Calculated properties

Ru(acac)3/O3 thermal ALD process for Ru on Ru(10-15), doses: 10 Pa for 2 s then 100 Pa for 10 s, with 5 s purges, acac: acetylacetonate by a mean-field microkinetic model on rev-vdW-DF2 (worse than guessing on published processes) (remark: this model missed its lab check; every site acts as a step edge in the model; the precursor already loosens a ligand as it lands; the model has no sink for the precursor's carbon, so any that stays limits growth; saturation is unsure, as dense layers rebuild the surface; self-limited growth) → net growth per cycle of ruthenium at a deposition temperature of 200 °C 2.0 atoms/nm², net growth per cycle of ruthenium at a deposition temperature of 300 °C 2.8 atoms/nm², net growth per cycle of ruthenium at a deposition temperature of 400 °C 2.7 atoms/nm²
thermal ALD of RuSi using RuH2(PF3)4 followed by SiH4 and then H2 on Ru/Si-terminated CsCl-type RuSi(110), doses: 10 Pa for 2 s then 100 Pa for 10 s then 100 Pa for 10 s, with 5 s purges by a mean-field microkinetic model on r2SCAN+rVV10//rev-vdW-DF2 (worse than guessing on published processes) (remark: this model missed its lab check; growth from the precursor alone may be false; self-limited growth, off the film's composition) → net growth per cycle of ruthenium at a deposition temperature of 200 °C 0.53 atoms/nm², net growth per cycle of silicon at a deposition temperature of 200 °C 0.80 atoms/nm²